First-principles data

Calculations on an O vacancy with one H 4.7 Å away (charge 0; as H on metal; the missing O was bonded to 1 In and 2 Zn; the metals nearest to the vacant site are In at 1.6 Å, Zn at 2.2 Å, Zn at 2.4 Å, Zn at 3.1 Å and Ga at 3.4 Å) in amorphous multicomponent oxide with In, Ga and Zn cations in a mole ratio of 1:1:2 with HSE06 on r²SCAN geometries (remark: not checked against measurements; a learned potential made the glass; it may ionize in a larger cell; this form is never the stable one in HSE06) yield a square root of the second central moment of the full EPR spectrum due to In, Ga and H hyperfine interactions of 371.4 mT, an rms width of the whole ESR spectrum from In, Ga and H hyperfine coupling with the dominant nucleus omitted of 26.5 mT and a participation ratio (PR) of the spin density as a fraction of a roughly 160-atom cell of 0.038.

With HSE06 on r²SCAN geometries, we obtain for an O vacancy holding one H (charge 0; as H on metal; the missing O was bonded to 3 Ga; nearest metals Ga at 1.7 Å, Ga at 2.0 Å, Ga at 2.0 Å, Zn at 3.5 Å and Ga at 3.5 Å) in amorphous gallium-zinc oxide (2:1 Ga:Zn) (remark: not checked against measurements; a learned potential made the glass; this form is never the stable one in HSE06) a square root of the second central moment of the full EPR spectrum due to In, Ga and H hyperfine interactions of 93.6 mT, an rms width of the whole ESR spectrum from In, Ga and H hyperfine coupling with the dominant nucleus omitted of 32.1 mT and a participation ratio (PR) of the spin density as a fraction of a roughly 170-atom cell of 0.041.

With LAK on r²SCAN geometries, we obtain for an O vacancy holding one H (charge 0; as H on metal; the missing O was bonded to 1 In and 2 Ga; nearest metals Ga at 1.7 Å, In at 1.9 Å, Ga at 2.3 Å, Ga at 3.3 Å and In at 3.4 Å) in amorphous indium-gallium oxide (1:5 In:Ga) (remark: not checked against measurements; a learned potential made the glass; this form is never the stable one in HSE06) a square root of the second central moment of the full EPR spectrum due to In, Ga and H hyperfine interactions of 131.6 mT, an rms width of the whole ESR spectrum from In, Ga and H hyperfine coupling with the dominant nucleus omitted of 41.5 mT and a participation ratio (PR) of the spin density as a fraction of a roughly 180-atom cell of 0.029.

Calculations on an O vacancy holding one H (charge 0; as H on metal; the missing O was bonded to 2 Ga and 1 Zn; nearest metals Ga at 1.6 Å, Ga at 1.9 Å, Zn at 2.3 Å, Ga at 3.0 Å and Ga at 3.3 Å) in amorphous gallium-zinc oxide (5:1 Ga:Zn) with LAK on r²SCAN geometries (remark: not checked against measurements; a learned potential made the glass; this form is never the stable one in HSE06) yield a square root of the second central moment of the full EPR spectrum due to In, Ga and H hyperfine interactions of 62.7 mT, an rms width of the whole ESR spectrum from In, Ga and H hyperfine coupling with the dominant nucleus omitted of 21.3 mT and a participation ratio (PR) of the spin density as a fraction of a roughly 170-atom cell of 0.047.